At the RPBE ΔSCF on r2SCAN+rVV10 geometries level, a surface W atom (bonded to 2 O and 10 W, and to S of the adsorbate; 1.1 Å below the adsorbate-free surface's top heavy atom) beside reacted EtSH (split into C2H5S (on W) and H (on W)) on W(110) with half a monolayer of O adsorbed at three-fold hollows in a (2×1) pattern (coverage 0.88 per nm²) (remark: its lab check passed, but had no case like this; other products may be lower) shows a core-level W 4f7/2 binding energy (from the Fermi level, calibrated to one measured line) of 31.84 eV and a core-level W 4f7/2 binding-energy shift (relative to the substrate's own line) of 0.45 eV.